Q: What does DFT (PBEsol) give for a MnP-type chromium(III) phosphide(001) slab (t_film = 11.9 Å) (remark: doubtful: it includes the strain energy of another functional's geometry)?
A: The surface formation energy is 2.6 J m⁻².